Calculated properties

Calculations on C₁₂H₈AgF₆N₆P (No. 2) with r2SCAN+rVV10 (remark: has imaginary modes; without LO-TO splitting) yield a highest optical phonon frequency at Γ of 3229 cm^-1. Calculations on holes in Ag2Al2SeS3 (C2) with r2SCAN + spin-orbit coupling yield a S (600 K, doping 1e+18 cm⁻³) of 784 μV/K, a S (600 K, doping 1e+19 cm⁻³) of 585 μV/K, a S (600 K, doping 1e+20 cm⁻³) of 387 μV/K and a S (600 K, doping 1e+21 cm⁻³) of 191 μV/K. With HSE06 + spin-orbit coupling, we obtain for valence-band holes in Bi₂InS₄F (No. 12) a highest power factor normalised by the relaxation time at 300 K of 22 ×10¹⁰ W/(m K² s), a highest power factor normalised by the relaxation time at 600 K of 47 ×10¹⁰ W/(m K² s) and a highest power factor normalised by the relaxation time at 900 K of 73 ×10¹⁰ W/(m K² s). Calculations on W₃MoSe₈ (No. 187) with r2SCAN+rVV10 yield a W phonon band center of 168 cm^-1, a Mo phonon band center of 235 cm^-1 and a Se phonon band center of 198 cm^-1. Calculations on GdLuO3 (Pnma) with DFT-r2SCAN (remark: without LO-TO splitting) yield a highest optical phonon frequency at Γ of 645 cm^-1. Calculations on LuBiO₄ (No. 15) with r2SCAN + spin-orbit coupling (remark: The undoped crystal's own electrons and holes change the coefficient by 10 μV/K or more up to 10¹⁹ per cm³ at 900 K, and the second set's often at heavier doping and lower temperature too. Those values, of which some even have their sign reversed, hang on the gap, and on giving electrons and holes the same relaxation time. r2SCAN usually makes a gap too narrow. HSE06 gives these bands a gap of 2.07 eV) yield a relaxation-time-normalized electrical conductivity of the undoped crystal along its most conductive axis at 600 K of 0.00079 ×10¹⁸ per Ω m s, a relaxation-time-normalized electrical conductivity of the undoped crystal along its most conductive axis at 900 K of 0.036 ×10¹⁸ per Ω m s, an intrinsic conductivity per relaxation time σ/τ at 600 K along the second most conductive axis of 0.00060 ×10¹⁸ per Ω m s, an intrinsic conductivity per relaxation time σ/τ at 900 K along the second most conductive axis of 0.027 ×10¹⁸ per Ω m s, a σ3/τ (undoped, 600 K) of 0.00057 ×10¹⁸ per Ω m s and a σ3/τ (undoped, 900 K) of 0.026 ×10¹⁸ per Ω m s. With r2SCAN + spin-orbit coupling, we obtain for valence-band holes in BaMgSi (No. 62) (remark: The undoped crystal's own electrons and holes change the coefficient by 10 μV/K or more up to 10¹⁸ per cm³ at 300 K, up to 10¹⁹ at 600 K and up to 10²⁰ at 900 K, and the second set's often at heavier doping and lower temperature too. Those values hang on the gap, and on giving electrons and holes the same relaxation time. r2SCAN usually makes a gap too narrow. HSE06 gives these bands a gap of 0.37 eV) a S (900 K, doping 1e+18 cm⁻³) of 28 μV/K, a S (900 K, doping 1e+19 cm⁻³) of 70 μV/K, a S (900 K, doping 1e+20 cm⁻³) of 225 μV/K and a S (900 K, doping 1e+21 cm⁻³) of 100 μV/K. Calculations on YRh₂Si₂ (No. 139) with DFT-r2SCAN yield a Δa/a (%) per 1% ΔV/V of 0.32 and a percent change in lattice parameter c per 1% change in volume of 0.36.